According to PBEsol ΔSCF on r2SCAN geometries, a mercury atom occupying a zirconium lattice site in monoclinic ZrO2 (space group P21/c) (charge -2, atom: Zr with 7 O at 1.96 to 2.33 Å, 3.9 Å from the defect) (remark: such values missed their lab check, which had only other elements) has a Zr 3d XPS chemical shift relative to the defect-free host of -0.54 eV.

At the PBEsol ΔSCF on r2SCAN geometries level, a vacancy of O next to a vacancy of O in HfZrO4 (space group Pc) (polar orthorhombic phase, Hf and Zr in alternate (001) planes, charge 0, on the O site with 2 Hf at 2.12 to 2.24 Å and 2 Zr at 2.15 to 2.26 Å, atom: Zr with 5 O at 2.03 to 2.24 Å, 2.1 Å from the defect) (remark: such values missed their lab check, which had only other elements) shows a Zr 3d XPS chemical shift relative to the defect-free host of -1.41 eV.

At the r2SCAN ΔSCF on HSE06 geometries level, a Zr atom (bonded to 7 O at 2.00 to 2.33 Å; 3.0 Å from the defect's centre; 1.1 Å into the orthorhombic Hf0.5Zr0.5O2 from the interface) at interstitial H (charge +1; 1.4 Å into the amorphous SiO2 from the interface) in a stack of layer of (100)-oriented o-Hf0.5Zr0.5O2 with an amorphous SiO2 underlayer (remark: atoms' shifts narrowly missed their lab check; one small model of the interface; the alloy is an ordered stand-in) shows a core-level Zr 3d binding-energy shift (relative to the mean line inside the orthorhombic Hf0.5Zr0.5O2 without the defect) of 0.59 eV.